DFT results

| Compound | Space group | Functional | Volume per atom [A^3/atom] |
|---|---|---|---|
| Cu2MnGeO4 | Pc, no. 7 | PBE+U | 14.2 |